Calculated properties

| compound | space group | system | method | remark | result |
|---|---|---|---|---|---|
| RbZnLuBr6 | P312 | - | DFT-PBEsol | - | formation energy -1.62 eV per atom |
| Mg₂CdZnO₄ | Amm2, #38 | - | DFT-PBEsol | - | lowest optical phonon at the zone centre (negative if imaginary) 71.79 cm⁻¹ |
| TiMoWAl | P4mm, #99 | - | HISS+SOC | - | calculated band gap 0.00 eV |
| La₄IrZn₃ | P4/mmm, #123 | - | DFT-PBEsol | - | bulk modulus 64 GPa |
| Hg₂Zn₃S₂Te₃ | Imm2, #44 | uniaxial strain ∥ [100]: -2% | DFT-HSE06 | - | volume 27.3 Å³ per atom |
| SrZrPd₂ | P4/mmm, #123 | under biaxial strain of -0.5% in the (001) plane | rev-vdW-DF2 | - | volume 22.0 Å³ per atom |
| scandium(III) selenide (Sc₂Se₃) | Immm, #71 | uniaxial strain ∥ [010]: -0.5% | DFT (LDA) | - | energy relative to the unstrained cell 0.302 meV/atom; uniaxial stress, positive in tension -0.856 GPa |
| Ti₂ZrC₃ | Immm, #71 | in the Ti₂VC₃ lattice | DFT (LDA) | - | calculated band gap 0.00 eV |
| TlLiCa₃O₄ | Cm, #8 | - | DFT-PBEsol | - | transverse speed of sound in a polycrystal 2.030 km/s; elastic Debye temperature 270.1 K |
| InBr₂I | C2/m, #12 | - | TASK | - | electron effective mass 0.52 electron masses |
| CsKLiBi | R3m, #160 | - | N12-SX | - | calculated band gap 0.20 eV |
| Cd₃Ag₃Al₂ | P-62m, #189 | - | PET-OMAD-S (machine-learned potential) | without LO-TO splitting | highest zone-center phonon 264 cm⁻¹ |
| CsKIn2O2 | Cm | - | N12 | - | calculated band gap 0.75 eV |
| La₂CoSn | R3m, #160 | - | DFT-PBEsol | - | lowest optical phonon at the zone centre (negative if imaginary) 80.65 cm⁻¹ |
| Mg₂Pd₃Zn | P4/mmm, #123 | - | MACE-MPA-0 (machine-learned potential) | doubtful: it relaxed to a cell whose proportions differ from the given one's by over 8% | volume 15.5 Å³ per atom |
| InAl3P3Sb | Pmm2 | -3% biaxial strain in the (001) plane | DFT-HSE06 | - | lowest optical phonon at the zone centre (negative if imaginary) 63.91 cm⁻¹ |